First-principles data

Q: What does r²SCAN give for SrPd2Zn intermetallic (space group #166)?
A: The rigidity modulus is 36 GPa and the E-modulus is 94 GPa.

Task: estimate the r²SCAN result for the lithium thorium oxide Li2ThO3 (space group #65).
Answer: heat of formation -2.96 eV per atom

Q: What does PBE give for the lithium aluminum silicide Li15Al2Si3 (space group #160)?
A: The heat of formation is -0.20 eV per atom.

Q: What does r2SCAN+rVV10 give for H1 Nd1 O2 (space group #4)?
A: The volume is 12.4 Å³ per atom.

Q: What does derived from diffusion Monte Carlo on cohesion (with LDA's fixed nodes, against r2SCAN+rVV10) give for lithium antimonide (Li3Sb) (space group #225)?
A: The decrease in E_coh on going to DMC is 0.07 eV per atom.

Q: What does r2SCAN+rVV10 give for Al1 Br5 Ra2 Se1 (space group #9)?
A: The ρ is 5.03 g/cm³, the ΔE vs. competing phases is 86 meV atom⁻¹ and the crystal binding energy relative to isolated atoms is 3.87 eV per atom.

Task: estimate the r2SCAN+rVV10 result for Tl2CrBr4 (space group Cmce) (remark: the magnetic order is undecided).
Answer: maximum local moment m_max 3.56 μB, magnetization 0.21 T and E(lowest non-FM order) − E(FM) 1 meV per magnetic atom

Task: estimate the r2SCAN+U result for B1 Fe1 Na2 O4 (space group #7).
Answer: calculated smallest direct gap 3.21 eV